Computed values

Q: What does PET-OMat-S (machine-learned potential) give for monoclinic In2GaAlN4 [Cm, monoclinic] (+2% uniaxial strain parallel to [100])?
A: The volume is 13.6 Å³ per atom.